[HSE06 on r²SCAN geometries] non-crystalline In–Ga–Zn oxide with [In]:[Ga]:[Zn] = 1:2:1, O atom (bonded to 3 Ga; 3.10 Å from the defect) at an O vacancy holding one H (charge -1; as H on metal; the missing O was bonded to 1 In, 1 Ga and 1 Zn; nearest metals Ga at 1.7 Å, In at 2.1 Å, Zn at 2.5 Å, Ga at 2.9 Å and Ga at 3.1 Å) (remark: such values missed their lab check; a learned potential made the glass; it may ionize in a larger cell; metals trap two of the electrons, and in HSE06 such forms are almost never as stable as charge +1): oxygen-17 quadrupolar coupling C_Q = 4.66 MHz
[DFT-PBEsol] β-Si3N4(0001) with 6.0 NH2 and 6.0 NH per nm², band of the C-H stretch of CH3 bonded to N (the higher in wavenumber of 2 such; 2 modes per cell) at the reacting site after the step N-H* + SiMe3(NMe2) → N-SiMe2(NMe2)* + CH4, 1.5 nm² cell (remark: not checked against measurements; the product may have lower forms; rough, from few k-points): absolute IR intensity A per cell (E ∥ surface, both directions summed) = 110 km/mol
[PBEsol on HSE06 geometries] monoclinic HfO₂, Co_Hf center, charge -1, spin 2, about C1 symmetry, nucleus: Hf with 7 O at 2.04 to 2.26 Å, 3.81 Å from the atom with the most spin (remark: hardly checked against measurements for such a metal; the isotropic part lacks core polarization): A_iso(¹⁷⁷Hf) = 7.22 MHz, axial part (A∥ − A_iso)/2 of the ¹⁷⁷Hf hyperfine tensor = 0.58 MHz
[DFT-r2SCAN] low-density amorphous structure of InGaZnO₄ at 5.24 grams per cubic centimetre, O atom (bonded to 1 In and 2 Ga; 2.85 Å from the defect) at an O vacancy holding two H (charge +2; as one H on metal and a hydroxyl; the missing O was bonded to 2 Ga and 2 Zn; nearest metals Ga at 1.8 Å, Ga at 1.9 Å, Zn at 2.6 Å, Zn at 3.4 Å and Zn at 3.6 Å) (remark: such values missed their lab check; a learned potential made the glass; includes a lasting rearrangement of the glass): oxygen-17 quadrupolar coupling C_Q = 5.59 MHz, quadrupole asymmetry parameter η = 0.38
[DD-PBE0 on HSE06 geometries] diamond cubic Si [Fd-3m], N on Si's site next to interstitial O, charge 0, spin 1/2, about C1 symmetry, nucleus: Si with 4 Si at 2.35 to 2.36 Å, 3.73 Å from the atom with the most spin: atomic spin population (Voronoi partitioning) = 0.035 electrons
[r²SCAN+rVV10//rev-vdW-DF2] reaction Ru(C2H5)Cp(CO)2* → Ru(CH3CH)Cp(CO)2* + H* on Ru(0001) (remark: the same calculation in rev-vdW-DF2 missed its lab check): transition-state energy relative to the adsorbed reactant = 0.25 eV, apparent activation barrier, referenced to the gas-phase reactant = -3.06 eV
[rev-vdW-DF2//r²SCAN+rVV10] amorphous SiO₂ film surface with an areal OH density of 4.1/nm², reaction O-H* + AlMe2(OiPr) → O-AlMe2* + iPrOH (AlMe2(OiPr) = isopropoxodimethylaluminium) at a full inhibitor layer of acetic acid (bound by AcOH + OH* → C2H3O2* + H2O; 3.4 per nm²), less one molecule per cell,, 1.45 nm² of surface per supercell (remark: not checked against measurements; one patch of a glass that a learned potential made; the slab has a lower form): transition-state energy referenced to the reactants at infinite separation = -0.86 eV, activation energy E_a referenced to the adsorbed state = 0.39 eV, energy of the adsorbed products relative to the separated reactants = -1.71 eV, overall reaction energy, separated reactants to separated products = -0.72 eV
[ωB97M-V//ωB97X-D3(BJ)] gas-phase ion-pair formation e⁻ + AlMe(hfac) → Al(hfac)⁻ + CH3⁺ + e⁻, hfac: hexafluoroacetylacetonato (remark: not checked against measurements): E_th (thermochemical, 0 K) = 10.51 eV
[DFT-r2SCAN] [110] asymmetric tilt GB, 90.0°, (-1 1 0)/(0 0 -1), in fcc Cu: interfacial excess volume per unit area = 0.17 angstrom, nearest-neighbor Cu-Cu distance (shortest) = 2.38 angstrom
[transition-state theory on r²SCAN+rVV10] clean (110) surface of tungsten, bis(ethylbenzene)molybdenum adsorbed on a full inhibitor layer of butanethiol (bound by BuSH → C4H9* + S* + ½ H2; 2.7 per nm²), less one molecule per cell,, in-plane cell area 1.48 nm², pressure of the gas 10 Pa (remark: not checked against measurements; a structure isn't fully relaxed; with estimated vibrations): lg θ_eq for molecular adsorption at 250 °C, with no reactions considered = -3.6
[B2GP-PLYP-D3(BJ)//ωB97X-D3(BJ)] gaseous Sc(SH), name: (sulfanyl)scandium (remark: not checked against measurements; a ground state's spin is unsure): IP_vert = 6.35 eV, adiabatic IP = 6.36 eV, EA (vertical) = 0.90 eV, adiabatic electron affinity EA_ad = 1.04 eV
[DFT-r2SCAN] NiSi [Pnma], sulfur hopping between interstitial positions, at the highest saddle point of the 3D migration path, S with 3 Ni and 3 Si neighbors and host Ni off-site, while at the energy minimum S displaces one Ni and sits on its site (remark: rough, from a coarse k-mesh): Ω_rel = 22.4 Å³